SmScAs2 [R-3m]
functional: TASK
net spin moment: 1.3 μ_B/atom